Calculated properties

[DFT-PBEsol] diffusion of the Si self-interstitial along the metastable form of the coincidence interface of Si-terminated NiSi2(111) with N-terminated TiN(111), matched at 7:12 surface cells, rotated by 10.9°, TiN strained by -2.8% and -2.8% (remark: the same calculation in r2SCAN missed its lab check; an idealized interface; the defect's lowest form includes an antisite, and might come apart; the clean interface may be only metastable): segregation energy from the same defect in bulk NiSi2 (negative if bound) = -4.27 eV